Q: What does ωB97M-V//ωB97X-D3(BJ) give for the gas-phase atomization of InI to In + I (remark: not checked against measurements)?
A: The D_0 is 3.11 eV.

Q: What does CCSD(T)//ωB97X-D3(BJ) give for ReOF → ReO + F (gas phase) (remark: not checked against measurements; some of this molecule's thresholds have a large triples correction; a ground state's spin is unsure; lacks the spin-orbit correction)?
A: The D_0 is 5.80 eV.

Task: estimate the PBE0-D3(BJ)//ωB97X-D3(BJ) result for the gas-phase dissociation GeCl2(NHMe2) → GeCl2 + HNMe2 (remark: not checked against measurements).
Answer: D_0 1.17 eV

Q: What does r²SCAN-D4//ωB97X-D3(BJ) give for the gas-phase dissociation Ti(NH2)2(NMe2) → Ti(NH2)(NMe2) + NH2 (remark: not checked against measurements; a structure keeps a stray imaginary mode)?
A: The D_0 is 3.99 eV.

Q: What does PBE0-D3(BJ)//ωB97X-D3(BJ) give for the gas-phase dissociation CF3CH=CHCF3 → CF3CHCH + CF3 (parent molecule: (E)-1,1,1,4,4,4-hexafluoro-2-butene) (remark: not checked against measurements)?
A: The D_0 is 4.49 eV.

Q: What does ωB97M-V//ωB97X-D3(BJ) give for SnH₂(NH₃) → SnH(NH₃) + H (gas phase) (remark: not checked against measurements)?
A: The D_0 is 2.77 eV.

Task: estimate the ωB97M-V//ωB97X-D3(BJ) result for the gas-phase dissociation AlH3(OH2) → AlH2(OH2) + H (remark: not checked against measurements).
Answer: D_0 3.80 eV

Q: What does CCSD(T)//ωB97X-D3(BJ) give for LuOF → LuF + O (gas phase) (remark: not checked against measurements)?
A: The D_0 is 5.00 eV.

Q: What does ωB97M-V//ωB97X-D3(BJ) give for the gas-phase dissociation RhH(PF3)3 → Rh(PF3)3 + H (remark: not checked against measurements)?
A: The D_0 is 3.17 eV.

Task: estimate the ωB97M-V//ωB97X-D3(BJ) result for the reaction AsH₂(NH₂)(g) → AsH₂(g) + NH₂(g) (remark: not checked against measurements).
Answer: D_0 2.69 eV

Task: estimate the PBE0-D3(BJ)//ωB97X-D3(BJ) result for the gas-phase dissociation tBuNH2 → CH3C(CH2)(CH3)NH2 + H (parent molecule: tert-butylamine) (remark: not checked against measurements).
Answer: D_0 4.15 eV

Q: What does r²SCAN-D4//ωB97X-D3(BJ) give for the gas-phase dissociation MoO2(Me-amd) → MoO2 + Me-amd (Me-amd: N,N'-dimethylacetamidinato) (remark: not checked against measurements)?
A: The D_0 is 4.89 eV.